Simulation summary

Within hybrid DFT (HSE06), a defect pair of a H interstitial defect and Ti at the Si position in 4H-SiC (P63mc) (at the k site of Si, total magnetic moment 0 μ_B for q = +1 and 1 μ_B for q = 0) (remark: one charge is never the lowest (negative U); such values missed their lab check) is found to have an emission FWHM at 0 K for electron capture in charge state +1 of 0.32 eV and a PL band width W(0 K) for hole capture by the 0 state of 0.30 eV.

Within hybrid DFT (HSE06), Te on Si's site next to interstitial C in diamond cubic Si (Fd-3m) (net spin 1 μB at charge +1 and 0 μB at charge 0) (remark: such values missed their lab check) is found to have an emission FWHM at 0 K for electron capture in charge state +1 of 0.12 eV and a PL band width W(0 K) for hole capture by the 0 state of 0.12 eV.

Pt at the Zr position in monoclinic ZrO2 (total magnetic moment 1 μB for q = -1 and 0 μB for q = -2, metastable configuration at q = -1) was studied in DFT (r2SCAN) (remark: one charge is never the lowest (negative U); such values missed their lab check), where its emission FWHM at 0 K for electron capture in charge state -1 equals 0.48 eV.

Within hybrid DFT (HSE06), a defect pair of a H interstitial defect and Nb at the Hf position in monoclinic HfO2 (total magnetic moment 0 μB for q = +2 and 1 μB for q = +1, metastable configuration at q = +1) (remark: the pair isn't bound at some charges; the host also self-traps holes; such values missed their lab check) is found to have a PL band width W(0 K) for hole capture by the +1 state of 0.56 eV.

Within DD-r2SCAN, a defect pair of a missing Zn atom and Cu at the Zn position in wurtzite ZnO (P63mc) (μ_tot(q = 0) = 3 μB, μ_tot(q = -1) = 2 μB) (remark: a lower electronic state was found; such values missed their lab check) is found to have an emission FWHM at 0 K for electron capture in charge state 0 of 0.46 eV.

Within DFT (r2SCAN), Tc at the Ti position in rutile TiO2 (μ_tot(q = +3) = 0 μB, μ_tot(q = +2) = 1 μB) (remark: depends on the cell's size; such values missed their lab check) is found to have an emission FWHM at 0 K for electron capture in charge state +3 of 0.53 eV.

Within hybrid DFT (HSE06), Te at the O position in α-Al2O3 (total magnetic moment 1 μB for q = +3 and 0 μB for q = +2, metastable configuration at q = +2) (remark: one charge is never the lowest (negative U); such values missed their lab check) is found to have an emission FWHM at 0 K for electron capture in charge state +3 of 0.66 eV and a PL band width W(0 K) for hole capture by the +2 state of 0.64 eV.

Within DD-r2SCAN, an O self-interstitial in beta-Ga2O3 (C2/m) (μ_tot(q = +1) = 1 μB, μ_tot(q = 0) = 0 μB) (remark: such values missed their lab check) is found to have an emission FWHM at 0 K for electron capture in charge state +1 of 0.62 eV.

Cr at the B position in cubic BAs (F-43m) (μ_tot(q = 0) = 3 μB, μ_tot(q = -1) = 4 μB) was studied in hybrid DFT (HSE06) (remark: such values missed their lab check), where its PL band width W(0 K) for hole capture by the -1 state equals 0.12 eV.

Cu at the Ga position in zinc-blende GaAs (μ_tot(q = 0) = 2 μB, μ_tot(q = -1) = 1 μB) was studied in DFT (r2SCAN) (remark: depends on the cell's size; such values missed their lab check), where its emission FWHM at 0 K for electron capture in charge state 0 equals 0.08 eV and its PL band width W(0 K) for hole capture by the -1 state equals 0.07 eV.

Within HISS, Co at the La position in hexagonal La2O3 (total magnetic moment 3 μB for q = -1 and 2 μB for q = -2, metastable configuration at q = -2) (remark: it has rearranged away from the named sites; one vibration describes it poorly; the host also self-traps holes; such values missed their lab check) is found to have a PL band width W(0 K) for hole capture by the -2 state of 0.41 eV.

Sc on C's site in C (Fd-3m) (net spin 1 μB at charge 0 and 0 μB at charge -1) was studied in DD-r2SCAN (remark: a lower electronic state was found; such values missed their lab check), where its emission FWHM at 0 K for electron capture in charge state 0 equals 0.22 eV and its PL band width W(0 K) for hole capture by the -1 state equals 0.20 eV.